Simulation summary

Q: What does GGA-PBEsol give for ordered Ga0.25Al0.75 [Cmmm] (remark: doubtful)?
A: The mean Fermi speed is 11.80 10⁵ m/s.

Q: What does r2SCAN meta-GGA give for ordered TiSi0.5Ge0.5 [Cmmm] (remark: doubtful)?
A: The mean Fermi speed is 3.295 10⁵ m/s.

Task: estimate the GGA-PBEsol result for AgSn2 [R-3m] (remark: doubtful).
Answer: mean Fermi speed 10.02 10⁵ m/s

Task: estimate the GGA-PBEsol result for Sc2LaCu [P4mm].
Answer: mean Fermi speed 2.137 10⁵ m/s, spin polarization near the Fermi level -5.22 %, modulus of rigidity (Hill average) 22.28 GPa, isotropic Young's modulus in the Voigt–Reuss–Hill (VRH) scheme 58.93 GPa, single-crystal elastic constant C11 87.87 GPa and single-crystal elastic constant C12 32.52 GPa

Task: estimate the LAK result for L1₂-ordered Pt3Ag (uniaxial strain ε = -1.6% along [001]).
Answer: mean Fermi speed 4.082 10⁵ m/s, E_strained − E_unstrained 0.921 meV atom⁻¹ and applied uniaxial stress (σ > 0 for tension) -1.200 GPa

Q: What does HSE06 hybrid DFT give for Ti3Ge [Pm-3m] (remark: doubtful)?
A: The mean Fermi speed is 2.931 10⁵ m/s.

Task: estimate the optB88-vdW result for TiTaCu2 [P-6m2] (remark: doubtful).
Answer: mean Fermi speed 2.586 10⁵ m/s

Q: What does GGA-PBEsol give for In3Sn [I4/mmm]?
A: The mean Fermi speed is 12.13 10⁵ m/s, the single-crystal elastic constant C11 is 37.60 GPa, the single-crystal elastic constant C12 is 53.74 GPa, the single-crystal elastic constant C13 is 50.78 GPa, the single-crystal elastic constant C33 is 44.33 GPa and the single-crystal elastic constant C44 is 11.79 GPa.

Q: What does GGA-PBEsol give for ordered In0.5Al0.5Sb [P4/mmm] (remark: doubtful)?
A: The mean Fermi speed is 9.227 10⁵ m/s.

Q: What does r2SCAN meta-GGA give for YAu2Al [Fm-3m] (remark: doubtful)?
A: The mean Fermi speed is 8.280 10⁵ m/s.

Task: estimate the HSE06 hybrid DFT result for scandium monoxide [P6_3/mmc] (remark: doubtful).
Answer: mean Fermi speed 6.125 10⁵ m/s

Task: estimate the GGA-PBEsol result for MnAu2 [I4/mmm] (remark: doubtful).
Answer: mean Fermi speed 8.036 10⁵ m/s

Task: estimate the r2SCAN meta-GGA result for ordered PtIn0.5Ga0.5 [P4/mmm] (remark: doubtful).
Answer: mean Fermi speed 7.606 10⁵ m/s

Q: What does GGA-PBEsol give for GaAs [P63/mmc] (remark: doubtful)?
A: The mean Fermi speed is 8.775 10⁵ m/s.

Task: estimate the DFT-LDA result for BaLa [P-3m1] (remark: doubtful).
Answer: mean Fermi speed 2.308 10⁵ m/s

Q: What does r²SCAN+SOC give for CuRh2Pt [I4/mmm]?
A: The mean Fermi speed is 2.630 10⁵ m/s.